We ran rev-vdW-DF2 on the reaction Cu(iPr-amd)* + H* → Cu* + HiPr-amd* on Al-terminated θ-CuAl2(001) (HiPr-amd: N,N'-diisopropylacetamidine, iPr-amd: N,N'-diisopropylacetamidinate) (remark: the saddle is only one stage's, and another may be higher; DFT didn't follow the whole path) and found that its breaking Cu-N bond distance at the TS is 2.03 Å, its length of the forming N-H bond in the transition state is 1.39 Å, its magnitude of the imaginary vibrational wavenumber at the saddle point, slab kept rigid is 1376 cm⁻¹, its q_Bader(ads) at the TS is -1.36 e and its ΔZPE‡ (forward) is -0.04 eV.

We ran PBEsol ΔSCF on r2SCAN+rVV10 geometries on a surface N atom (bonded to 3 Al, and to Al of the adsorbate; level with the adsorbate-free surface's top heavy atom) beside intact adsorbed AlMe2Cl on bare (101̄0) face of AlN (surface coverage 1.08 nm⁻²) (remark: its lab check passed, but had no case like this; at best metastable, as a reacted form is lower) and found that its EB(N 1s) (adsorbate-free surface E_vac = 0, calibrated to one experimental line) is 401.56 eV and its nitrogen 1s core-electron binding energy shift (ΔCEBE) from the same level in the substrate is 0.20 eV.

We ran r2SCAN-D4//ωB97X-D3(BJ) on gaseous SbOCl2 (name: dichlorooxoantimony) (remark: not checked against measurements) and found that its IE_v is 10.45 eV, its adiabatic ionization potential with rearrangement of the cation is 9.40 eV, its vertical first electron affinity is 3.51 eV, its adiabatic electron affinity EA_ad is 3.99 eV and its anion VDE is 4.21 eV.

We ran scalar-relativistic r2SCAN on the Be–P pair (neutral atoms, isolated) (lowest electronic state found, unrestricted calculation) and found that its net unpaired electron count at an internuclear distance of 1.3 Å is 1, its net unpaired electron count at an internuclear distance of 1.4 Å is 1, its net unpaired electron count at an internuclear distance of 1.5 Å is 1, its net unpaired electron count at an internuclear distance of 1.6 Å is 1 and its net unpaired electron count at an internuclear distance of 1.8 Å is 1.

We ran r2SCAN+rVV10 on a single Mo adatom on Co(10-10) (remark: this method missed its lab check on metal adatoms; functionals disagree on its spin) and found that its energy change on adsorbing an isolated atom on the surface (negative if bound) is -3.614 eV.

We ran r2SCAN with HSE06 band edges on interstitial Pt in ZrO2 (Pca21) (remark: a lower state may be missing; spin-orbit coupling matters here, and is left out; less sure for a partly filled d or f shell; the host's gap may be too narrow) and found that its (2+/0) charge transition level above the VBM is 2.93 eV and its (2+/0) charge transition level below the CBM is 2.57 eV.

When a C interstitial defect next to a N interstitial defect in diamond cubic Si (charge 0, Cs symmetry, local vibrational mode: the 2nd highest of 6, shared by the defect's N and C) is calculated with DFT-r2SCAN, the fraction of the mode's kinetic energy localized on the defect's N atom is 0.62, the fraction of the mode's kinetic energy localized on the defect's C atom is 0.20, the kinetic energy fraction of the mode localized on a Si neighbor at 1.72 Å from the defect N is 0.07, the kinetic energy fraction of the mode localized on a Si neighbor at 1.74 Å from the defect N is 0.05, the kinetic energy fraction of the mode localized on a Si neighbor at 1.77 Å from the defect N is 0.04 and the kinetic energy fraction of the mode localized on a Si neighbor at 1.79 Å from the defect C is 0.03.

When Pca2₁ HfO₂ with 12.5% Yb on cation sites, compensated by vacancies on 3.12% of O sites (fully relaxed, single Hf₂₈Yb₄O₆₂ SQS) is calculated with r2SCAN+rVV10, the Born effective charge Z* of Yb (average) is 3.87 e, the Born effective charge Z* of Hf (average) is 5.13 e and the Born effective charge Z* of O (average) is -2.57 e.

When one Cs atom on free-standing pristine monolayer 1T-HfS2 is calculated with r2SCAN+rVV10 (remark: this method missed its lab check; may not be converged), the energy of the transition state for crossing the sheet, with the free atom as zero is 5.71 eV and the E_f of the penetration transition state (μ_Cs = bulk Cs) is 6.49 eV.

When a Zn atom (bonded to 3 O; to 4 O without the defect; 2.33 Å from the defect) at an O vacancy holding one H (charge +1; as H on metal; the missing O was bonded to 1 Ga and 3 Zn; nearest metals Zn at 1.8 Å, Zn at 1.9 Å, Zn at 2.3 Å, Ga at 2.8 Å and Zn at 3.3 Å) in amorphous In-Ga-Zn oxide (In:Ga:Zn = 1:3:6) is calculated with DFT-r2SCAN (remark: such values missed their lab check; a learned potential made the glass), the ⁶⁷Zn NMR quadrupolar coupling parameter C_Q is 47.1 MHz and the η (EFG) is 0.11.

We ran ωB97M-V//ωB97X-D3(BJ) on gaseous Ni(CO)(SMe2) (name: carbonyl(dimethyl sulfide)nickel) (remark: not checked against measurements) and found that its IE_ad is 6.11 eV.

When wurtzite GaN with 8.33% Lu on the cation sublattice ((0001) film, in-plane biaxial strain -1%, a single quasi-random Ga₄₄Lu₄N₄₈ configuration) is calculated with DFT-r2SCAN (remark: not checked against measurements), the a is 3.196 Å and the cell parameter c is 5.248 Å.

When the second transition state in the aqueous cleavage of the Si-O bond of Si(OH)3-OSi(OH)F2 (a cluster model of SiO2) by HF2⁻ (3 further explicit waters, etchant at 1 mol/L, associative path; at this point: Si-O breaks and H transfer) is calculated with B3LYP-D4/C-PCM, the silicon–oxygen separation along the bond to the leaving group is 2.295 Å and the absolute value of the imaginary frequency is 148 cm⁻¹.

When an O atom (bonded to 2 Si at 1.68 to 1.69 Å with an angle of 116°; 2.1 Å into the amorphous Si3N4 from the interface) in a stack of structural model 2 of the SiO₂ film on Si₃N₄ is calculated with DFT-HSE06 (remark: one small model of the interface), the ground-state IAO charge of O is -0.91 e.

We ran PBEsol on rescaled r2SCAN geometries on Br trapped at a vacancy of Si in TiSi₂ (Fddd, orthorhombic) (Br coordinated by 5 Ti and 9 Si, vacancy formation energy included, Br referenced to Br₂ gas and removed Si to elemental Si) (remark: not checked against measurements) and found that its heat of solution without zero-point correction is 1.50 eV and its dissolution energy with r2SCAN zero-point correction is 1.52 eV.

When gaseous MoF5 (name: molybdenum pentafluoride) is calculated with B2GP-PLYP-D3(BJ)//ωB97X-D3(BJ) (remark: not checked against measurements), the IE_v is 10.19 eV, the IE_ad is 9.97 eV, the vertical first electron affinity is 2.58 eV, the adiabatic electron affinity EA_ad is 3.25 eV and the anion VDE is 3.77 eV.

We ran a collision-limit estimate on CCSD(T)//PBE0-D3(BJ) on the gas-phase reaction SnMe3(NHMe) → SnMe3 + NHMe (remark: not checked against measurements) and found that its log10 of the upper limit to the high-pressure-limit rate constant (s⁻¹) at 200 °C is -14.0, its log10 of the upper limit to the high-pressure-limit rate constant (s⁻¹) at 300 °C is -8.3 and its log10 of the upper limit to the high-pressure-limit rate constant (s⁻¹) at 400 °C is -4.4.

When the reaction MoH2(cyclo[C(CH2CH2)CHCHCHCH])(EtCp)* → MoH2(EtCp)* + cyclo[C(CH2CH2)CHCHCHCH]* on Mo(110) is calculated with harmonic transition-state theory on optB88-vdW//rev-vdW-DF2 (remark: the same calculation in rev-vdW-DF2 missed its lab check on barriers), the log10 of the rate constant of the forward reaction in s⁻¹ at 200 °C is 10.3, the log10 of the rate constant of the forward reaction in s⁻¹ at 300 °C is 10.8, the log10 of the rate constant of the forward reaction in s⁻¹ at 400 °C is 11.1 and the log₁₀(k_−1/s⁻¹), reverse step, per site with θ = 1 for each reacting adsorbate, T = 300 °C is 6.5.

When tetragonal (P42/nmc) Hf0.5Zr0.5O2 with Y on 6.25% of the cation sites, Ga on 6.25% of the cation sites and compensating vacancies on 3.12% of the O sites (stress-free, one quasi-random Hf14Zr14Y2Ga2O62 cell) is calculated with DFT-r2SCAN (remark: the same calculation in r2SCAN+rVV10 missed its lab check; the tetragonal cell is distorted, and is tetragonal only on average; the cell is held, and may deform if free), the direction-averaged clamped-strain static permittivity is 33.6, the ε_min^S (static, smallest principal value) is 21.4, the intermediate principal low-frequency dielectric constant at constant strain, ionic plus electronic is 38.2 and the largest principal static εr at constant strain is 41.1.

We ran DFT-HSE06 on an Ar interstitial defect in polar orthorhombic HfO₂ (Pca2₁, orthorhombic) (remark: the carriers may be the host's own; a lower state may be missing; the host's gap may be too narrow; the guest may have taken a host atom's site; this method missed its lab check) and found that its (2+/0) charge transition level above the VBM is 1.68 eV and its (2+/0) charge transition level below the CBM is 4.39 eV.

When gaseous Al(nPr)Cl2⁻ (doublet, anion of: dichloro(propyl)aluminium) is calculated with ωB97X-D3(BJ), the zero-point energy is 2.609 eV.

We ran ωB97M-V//ωB97X-D3(BJ) on the gas-phase dissociative electron attachment e⁻ + MnMe2 → MnMe + CH3⁻ (remark: not checked against measurements; a ground state's spin is unsure) and found that its thermodynamic threshold (T = 0 K) is 2.78 eV.

When a Zn interstitial defect in zinc-blende SiGe (F4̄3m, cubic) (an ordered alloy, charge +2, atom: Si with 4 Ge at 2.41 to 2.47 Å and 1 Zn at 2.50 Å, 2.5 Å from the defect) is calculated with HSE06 ΔSCF on r2SCAN geometries (remark: such values missed their lab check; one k-point can split like atoms by about 0.3 eV; the frozen core may make Si's shifts 10 to 20% too large), the Si 2p binding energy shift with respect to the pristine bulk is 0.80 eV.

We ran LAK on r2SCAN geometries on an In atom (neighbours O at 2.12, 2.12, 2.16, 2.20 and 2.20 Å; nearest metal Zn at 2.98 Å; 5.64 Å from the defect) at an O vacancy holding one H (charge 0; as H on metal; the missing O was bonded to 2 Ga and 1 Zn; nearest metals Zn at 1.7 Å, Ga at 1.7 Å, Ga at 2.7 Å, Ga at 3.6 Å and In at 3.8 Å) in low-density a-InGaZnO₄ model with ρ = 4.75 g·cm⁻³ (remark: not checked against measurements; a learned potential made the glass; it may ionize in a larger cell; the isotropic part lacks core polarization; this form is never the stable one in HSE06) and found that its isotropic ¹¹⁵In HFCC is 348 MHz, its ¹¹⁵In A-tensor principal value (smallest by absolute value) is 331 MHz, its principal hyperfine parameter Aii of ¹¹⁵In (second largest in magnitude) is 332 MHz and its principal value of A(¹¹⁵In) with the largest magnitude is 379 MHz.

We ran rev-vdW-DF2 on the reaction Al(MeCp)(CH3)* → Al(MeCp)* + CH3* on Al/Sc-terminated Al3Sc(111) (remark: this method missed its lab check) and found that its barrier height from the adsorbed reactant to the transition state is 0.66 eV.

We ran PBE0-D3(BJ) on gaseous Mo(NH2)5 and found that its permanent dipole moment is 0.53 D, its HOMO level is -6.22 eV, its theoretical frontier orbital energy gap is 4.46 eV, its ZPE correction to the electronic energy is 333.5 kJ/mol, its molar entropy under standard conditions of pressure, 298 K is 417 J/(mol K) and its wavenumber of the strongest IR-active mode in the harmonic approximation is 696 cm⁻¹.

When a surface W atom (bonded to 10 W, and to Cl of the adsorbate; level with the adsorbate-free surface's top heavy atom; one of 2 alike) beside reacted AlMe2Cl (split into C2H6Al (on W) and Cl (on W)) on bare W(110) (coverage 0.88 per nm²) is calculated with PBEsol ΔSCF on r2SCAN+rVV10 geometries (remark: its lab check passed, but had no case like this; other products may be lower), the W 4f7/2 core-level binding energy relative to EF (calibrated against one experimental peak) is 31.26 eV and the tungsten 4f7/2 core-electron binding energy shift (ΔCEBE) from the same level in the substrate is -0.13 eV.

When the gas-phase electron-impact dissociative ionization e + WBr₃ → WBr₂⁺ + Br + 2e is calculated with B2GP-PLYP-D3(BJ)//ωB97X-D3(BJ) (remark: not checked against measurements), the thermodynamic threshold (T = 0 K) is 11.67 eV.

When a Ga atom (bonded to 5 O; 3.47 Å from the defect) at an O vacancy holding one H (charge +1; as H on metal; the missing O was bonded to 3 Ga; nearest metals Ga at 1.7 Å, Ga at 2.5 Å, Ga at 2.6 Å, Ga at 3.6 Å and Ga at 3.6 Å) in Ga₂O₃ in the amorphous state is calculated with HSE06 on r2SCAN geometries (remark: such values missed their lab check; a learned potential made the glass; includes a lasting rearrangement of the glass; the sign means little, as η is near 1), the ⁷¹Ga NMR quadrupolar coupling parameter C_Q is 10.4 MHz.

We ran r2SCAN+rVV10 on the band of the antisymmetric Si-O stretch of O bonded to two Si (the higher in wavenumber of 2 such; one mode per cell) at the reacting site after the step O-H* + O-SiMe2(NMe2)* → (O)2SiMe2* + HNMe2 (earlier: SiMe2(NMe2)2 binds at O-H and loses NMe2 as HNMe2) on OH-terminated amorphous SiO₂ (4.1 OH nm⁻²) (cell covering 1.5 square nanometres) (remark: not checked against measurements; one small patch, and a learned potential made the glass; the product may have lower forms) and found that its infrared intensity per cell for polarization perpendicular to the surface is 340 km/mol.

When tetragonal (P42/nmc) Hf0.5Zr0.5O2 with Y on 12.5% of the cation sites and compensating vacancies on 3.12% of the O sites (clamped to the polar phase's (111) plane at -2% biaxial strain, in its own lowest orientation, one quasi-random Hf14Zr14Y4O62 cell) is calculated with HSE06 on r2SCAN+rVV10 geometries (remark: not checked against measurements), the theoretical band gap (counting any defect levels) is 5.68 eV.

When the gas-phase dissociation Re(NMe2)⁺ → Re + NMe2⁺ is calculated with ωB97M-V//ωB97X-D3(BJ) (remark: not checked against measurements; a ground state's spin is unsure; the ion is taken intact, though it has a lower isomer), the D(0 K) is 4.04 eV.